DFT results

MnB2TiO6 (space group R-3) by r2SCAN+rVV10 (remark: doubtful: it includes the strain energy of another functional's geometry) → formation energy -2.8 eV/atom
Ti2SnPtS8 (space group P3m1), neutral S vacancy (V_S) (site 1 of 8), 36-atom cell by r2SCAN0 (remark: doubtful: the k-mesh, or the interpolation on it, may be too coarse) → net spin moment of the cell 0.500 μB, largest spin moment on one atom 0.141 μB
(110) TiRuRhZn surface (space group F-43m), 4.3 Å film by DFT-HSE06 → computed band gap 0.0 eV
Cu2HgSnS4 (space group I-42m) by SOGGA → formation energy -0.3 eV/atom